[r2SCAN+rVV10] amorphous Ge32Te60Se8 (remark: a learned potential made the glass): density (d) = 5.312 g/cm³, Young's modulus of elasticity = 22.5 GPa, average coordination number Z = 2.70, bond length (mean) = 2.642 Å, energy of formation from the elements = 0.0288 eV per atom
[r2SCAN+rVV10] amorphous Si71P18Y11 oxide (remark: a learned potential made the glass): density (d) = 2.616 g/cm³, Young's modulus of elasticity = 61.4 GPa, mean cation coordination number = 4.16, bond length (mean) = 1.698 Å, energy of formation from the elements = -2.94 eV per atom
[r2SCAN+rVV10] amorphous 76.5ZrO2·23.5La2O3 (remark: a learned potential made the glass): density (d) = 5.711 g/cm³, Young's modulus of elasticity = 110 GPa, mean cation coordination number = 6.53, bond length (mean) = 2.276 Å, energy of formation from the elements = -3.71 eV per atom
[r2SCAN] amorphous 53.4SnO2·30.4ZnO·11.5ZrO2·4.7In2O3 (remark: a learned potential made the glass): dielectric constant κ (static) = 16.0
[r2SCAN] amorphous 92.5SiO2·7.5Li2O (remark: a learned potential made the glass): dielectric constant κ (static) = 4.64
[r2SCAN with HSE06's shift] amorphous 64.6ZrO2·32.8HfO2·2.6La2O3 (remark: a learned potential made the glass): theoretical Tauc gap = 5.23 eV, refractive index n at λ = 633 nm = 2.145
[r2SCAN with HSE06's shift] amorphous Ge21As13Se66 (remark: a learned potential made the glass; this method failed a lab check: Tauc gap, between like materials): theoretical Tauc gap = 1.71 eV
[r2SCAN] amorphous 48.1La2O3·40TiO2·11.9HfO2 (remark: a learned potential made the glass): dielectric constant κ (static) = 23.6
[r2SCAN] amorphous Al0.89Hf0.11O1.15N0.27 (remark: a learned potential made the glass): dielectric constant κ (static) = 9.89
[r2SCAN with HSE06's shift] amorphous Ge16Si24Se16S44 (remark: a learned potential made the glass): refractive index n at λ = 1550 nm = 2.305
[r2SCAN+rVV10] amorphous Ge31As14Se55 (remark: a learned potential made the glass): density (d) = 4.482 g/cm³, Young's modulus of elasticity = 23.3 GPa, average coordination number Z = 2.74, bond length (mean) = 2.413 Å, energy of formation from the elements = -0.143 eV per atom
[r2SCAN] amorphous Zr56Ti33Si11 (remark: a learned potential made the glass): density (d) = 5.752 g/cm³, average coordination number Z = 12.0, bond length (mean) = 3.053 Å, energy of formation from the elements = -0.0928 eV per atom